Formula & Space group & Theory & Modulus of rigidity [GPa] & Elastic modulus (E) [GPa] & measured \\
\hline
monoclinic Mg(VO)$_2$(PO$_4$)$_2$ & P2$_1$/c & r²SCAN+U & 62 & 154 & - \\
monoclinic PtSnO$_4$ & P2/c & r2SCAN meta-GGA & 90 & 238 & - \\
orthorhombic Ba$_3$Zn$_2$Ga$_4$ & Cmmm & r2SCAN meta-GGA & 19 & 49 & - \\
trigonal BaSr$_2$Hf$_6$N$_9$ & P-31m & DFT (PBEsol) & 133 & 322 & - \\
tetragonal Ru$_4$Pd$_2$Ag$_7$Zn$_2$Ge$_2$Si & P4/mmm & DFT (PBEsol) & 61 & 162 & - \\
AlB2-type niobium diboride & P6/mmm & r2SCAN meta-GGA & 212 & 514 & Young's modulus 630 GPa \\
Sc2Ti5O13 & P-1 & r2SCAN meta-GGA & 97 & 248 & - \\
cubic Li$_7$MgCu$_4$Ge$_4$ & P-43m & DFT (PBEsol) & 45 & 111 & - \\
CoSe & F-43m & r2SCAN meta-GGA & 28 & 72 & - \\
LaNiP2 & Pnma & r2SCAN meta-GGA & 46 & 120 & - \\
orthorhombic ZrSn$_2$O$_6$ & Pbcn & r2SCAN meta-GGA & 84 & 219 & - \\
cubic TiVTc$_2$ & Fm-3m & r2SCAN meta-GGA & 100 & 264 & - \\
monoclinic ordered Sb$_2$Se$_{2.5}$S$_{0.5}$ & P2$_1$ & r²SCAN+rVV10 & 14 & 34 & - \\
NaAg3Bi2Ni4V6O24 & C2/c & r²SCAN+U & 46 & 121 & - \\
hexagonal Mg$_{13}$GeO$_{12}$ & P6$_3$/mmc & r2SCAN meta-GGA & 119 & 282 & - \\
Ta2MnB2 & P4/mbm & r2SCAN meta-GGA & 205 & 485 & - \\
tetragonal Ta$_4$FeP & P4/mcc & r2SCAN meta-GGA & 119 & 303 & - \\
trigonal CuScTe$_2$ & P3m1 & r2SCAN meta-GGA & 26 & 68 & - \\
monoclinic Mg$_2$Ga$_2$O$_5$ & C2/m & r2SCAN meta-GGA & 98 & 246 & - \\
monoclinic Be$_3$SiO$_5$ & P2$_1$ & r2SCAN meta-GGA & 111 & 269 & - \\
trigonal silver aluminum sulfide (AgAlS$_2$) & P3m1 & r²SCAN+rVV10 & 33.3 & 88.6 & - \\
tetragonal SrLaC$_4$ & I4$_1$/amd & r2SCAN meta-GGA & 35 & 90 & - \\
orthorhombic K$_4$Hf$_2$(O$_2$)F$_{10}$ & Pnnm & r²SCAN+rVV10 & 23 & 60 & - \\
cubic ScZrPd$_6$ & Fm-3m & r2SCAN meta-GGA & 83 & 214 & - \\
BiInTe2 & R3m & r2SCAN meta-GGA & 11 & 28 & - \\
InTaSe2 & P-6m2 & r2SCAN meta-GGA & 24 & 61 & - \\
monoclinic Ge$_3$SeS$_2$ & P2$_1$/m & r²SCAN+rVV10 & 19 & 46 & - \\
rhombohedral ScAlF$_6$ & R-3 & r2SCAN meta-GGA & 39 & 74 & - \\
rhombohedral Bi$_2$GaAsTe$_6$ & R3 & r²SCAN+rVV10 & 14 & 34 & - \\
TaV3O10 & P4/n & r²SCAN+rVV10 & 45 & 104 & - \\
cubic Gd$_3$O$_3$N & I4$_1$32 & r2SCAN meta-GGA & 58 & 147 & - \\
orthorhombic silver tricyanomethanide (AgC$_4$N$_3$) & Ima2 & r²SCAN+rVV10 & 4 & 12 & - \\